First-principles data

Within r²SCAN+rVV10, AlP(110) on BaSnF₆(112̄0) is found to have a work of interfacial separation of 0.872 J m⁻², a d_min (film–substrate) of 1.70 angstrom and an interfacial dipole of 0.975 eV.

Within r²SCAN+rVV10, BaWO₄(001) on Ge(100) is found to have a work of interfacial separation of 0.645 J m⁻², a d_min (film–substrate) of 2.01 angstrom and an interfacial dipole of -1.31 eV.

Ti₅Si₄(100) on MgF₂(110) was studied in r²SCAN+rVV10 (remark: this method failed a lab check: work of separation), where its work of interfacial separation equals 0.850 J m⁻².

NiTe₂(0001) on Nb₅Se₄(100) was studied in r²SCAN+rVV10, where its work of interfacial separation equals 0.327 J m⁻², its d_min (film–substrate) equals 2.87 angstrom and its Φ(NiTe₂) − Φ(Nb₅Se₄) equals 0.652 eV.

MgAu(100) on MgSiN₂(100) was studied in r²SCAN+rVV10 (remark: this method failed a lab check: work of separation), where its work of interfacial separation equals 1.70 J m⁻².

Ga(111) on rhombohedral GeTe(112̄0) was studied in r²SCAN+rVV10 (remark: this method failed a lab check: work of separation), where its work of interfacial separation equals 0.944 J m⁻².

Within r²SCAN+rVV10, 2L-VC₄O₄F(H₂O)₂ is found to have an interlayer separation energy of 0.391 J m⁻², a shear-mode force constant per unit area of 45.9 GPa/nm and a vertical distance between the layers' facing surface atoms of 0.373 angstrom.

Within r²SCAN+rVV10, I41/amd Sn(110) on Pnma LaAsTe(001) (remark: this method failed a lab check: work of separation) is found to have a work of interfacial separation of 0.907 J m⁻².